Simulation summary

tetragonal Ni4IrPt4 [I4/mmm]
functional: r2SCAN
shear modulus of elasticity: 95.9 GPa
elastic modulus (E): 254 GPa
Poisson ratio: 0.33
density ρ: 16.7 g/cm3
K: 244 GPa
universal anisotropy index A^U: 0.44

trigonal ordered ZrTe1.5Se0.5 [P-3m1]
functional: r2SCAN+rVV10
shear modulus of elasticity: 19.7 GPa
elastic modulus (E): 47.8 GPa
Poisson ratio: 0.21
density ρ: 5.97 g/cm3
K: 24.9 GPa
universal anisotropy index A^U: 1.6

orthorhombic SrIrIn3Ga [Pmma]
functional: r2SCAN
shear modulus of elasticity: 39.3 GPa
elastic modulus (E): 99.0 GPa
Poisson ratio: 0.26
density ρ: 8.41 g/cm3
K: 68.2 GPa
universal anisotropy index A^U: 0.50

orthorhombic MnMoN2 [Pbcm]
functional: r2SCAN
shear modulus of elasticity: 126 GPa
elastic modulus (E): 325 GPa
Poisson ratio: 0.29
density ρ: 7.39 g/cm3
K: 252 GPa
universal anisotropy index A^U: 1.4